When ZnCdMg2O4 (Amm2, orthorhombic) is calculated with DFT-PBE, the lattice parameter a is 3.357 Å, the unit cell dimension b is 7.981 Å, the c lattice constant is 8.315 Å, the mass per unit volume is 4.330 g/cm^3, the average nearest-neighbour interatomic distance is 2.005 Å and the minimum atomic pair distance r_min is 1.968 Å.